Crystal  Space group  Case  Method  Remark  Result  experimental value
alpha-NaMnO2  C2/m  -  r2SCAN+U  -  theoretical least direct gap 2.24 eV  -
monoclinic Cs<sub>2</sub>Mo<sub>3</sub>O<sub>10</sub>  C2/c  (100) surface  r²SCAN  -  surface energy 0.2 J/m²  -
orthorhombic ZnSiN<sub>2</sub>  -  -  HSE06+D3  -  theoretical band gap 5.0 eV  -
CaMgGe  P4/nmm  (001) surface  r²SCAN  on (001), N next to Ca, H to Ca and Ge  barrier to splitting gaseous NH3 in r2SCAN 0.21 eV; barrier to splitting adsorbed NH3 in r2SCAN 0.96 eV; transition-state energy for splitting NH3 in r2SCAN 0.21 eV  -
orthorhombic Y<sub>5</sub>Si<sub>3</sub>N<sub>9</sub>  Cmce  -  r²SCAN  -  energy of formation -1.6 eV per atom  -
Ba2Hf3Nb4O18  P21/c  -  HSE  -  theoretical band gap 4.9 eV  -
Ca5CePd6  Amm2, #38  -  r²SCAN  -  volume 23 Å³ per atom  -
spinel MgGa<sub>2</sub>O<sub>4</sub>  -  -  r2SCAN+rVV10  -  density 5.24 g/cm³; energy above competing phases 23 meV/atom; cohesive energy 5.16 eV/atom  density = 5.298 g/cm³ (spinel, X-ray density)
monoclinic PtIn  C2/m  -  RPBE  −0.84 eV on another face  adsorption energy of H less that of CH3 by RPBE -1.06 eV  -
tetragonal LaBiOSe<sub>2</sub>  P4/nmm  -  HSE  -  theoretical band gap 1.0 eV  -
MnZr15O32  P1  (2-10) surface  r²SCAN  may be polar  surface energy 1.3 J/m²  -
rhombohedral AlTa<sub>11</sub>N<sub>12</sub>  R32  (10-10) surface  DFT-LDA  -  work function 4.8 eV  -